DFT results

r2SCAN gives Sr5V3O13 in P63/m a ρ_calc of 4.07 g/cc, an energy above the convex hull of competing phases of 20 meV per atom and a cohesive energy per atom of 5.89 eV/atom.

r2SCAN+D4 predicts that Hg(NO3)2 in P-3 has a ρ_calc of 4.80 g/cc. When Hg(NO3)2 (phase not stated) is measured, the density is 4.39 g/cm³.

r2SCAN gives K6Li4Ba5Mg5H30 in R-3m a ρ_calc of 2.58 g/cc, an energy above the convex hull of competing phases of 26 meV per atom and a cohesive energy per atom of 2.46 eV/atom.

r2SCAN+U predicts that LiCuO2 in I41/amd has a ρ_calc of 4.66 g/cc and an energy above the convex hull of competing phases of 32 meV per atom.